crystal & space group & experiment & functional & result \\
\hline
Mg6CdZnO8 & P4/mmm & - & HSE06 & computed band gap including spin-orbit coupling 2.95 eV \\
Cu$_2$BaGeS$_4$ & #121 & Cu2BaGeS4 (trigonal): density 4.473 g/cm³ (calculated from X-ray cell) & r2SCAN & energy above the convex hull 63 meV atom⁻¹; atomisation energy per atom 4.10 eV atom⁻¹; density ρ 4.50 g/cm³ \\
RhSr & #63 & - & r2SCAN & formation energy from the elements -0.24 eV atom⁻¹ \\
Zn$_3$Y$_3$Si & #44 & - & r2SCAN & bulk modulus K 72 GPa \\
SnAgSc & #216 & - & r2SCAN & lightness in the CIE L*a*b* color space 76; CIELAB a* (+ red, − green) 0.00; b* 0.00; chroma (C*$_{ab}$) 0.00 \\
Sc$_4$La$_2$Si$_3$O$_2$ & #139 & - & r2SCAN & d ln μ/d ln V of the magnetic moment μ 0.55; bulk modulus B 89.4 GPa \\
CuMgInF6 & P42nm & - & r2SCAN & atomic volume 12.7 Å3/atom \\
Au$_3$Y & #194 & - & r2SCAN & electronic density of states N(E$_F$) with SO coupling 0.37 per eV per atom \\
ScZrAl2 & Cmmm & - & r2SCAN & free-carrier plasma energy without interband screening 3.90 eV; minimum unscreened plasma energy over polarizations 3.76 eV; lowest volume plasmon energy E$_p$ 15.27 eV; negative of the ratio of the real to the imaginary part of the permittivity at 633 nm 0.07; solar energy absorption of an opaque layer 44 %; fraction of daylight transmitted by a 10-nm-thick film 27 % \\
KZn2NpCl8 & R-3 & - & r²SCAN+U & centroid of the occupied Np 5f PDOS (E$_{VBM}$ = 0) -0.26 eV; Cl 3p orbital occupancy per atom 5.6; centroid of the occupied Cl 3p PDOS (E$_{VBM}$ = 0) -2.76 eV \\
Ba$_4$SiI$_4$ & #12 & - & HSE06 & computed bandgap 0.78 eV \\
Zn$_3$Cu$_2$Gd & #191 & - & r2SCAN & plasma frequency 5.17 eV; RMS Fermi velocity 6.01 ×10⁵ m/s; electrical resistivity times electron MFP 12.0 ×10⁻¹⁶ Ω m²; ħω_p,min 4.78 eV; max. plasma freq. 5.86 eV; resistivity × MFP along the best axis 9.67 ×10⁻¹⁶ Ω m² \\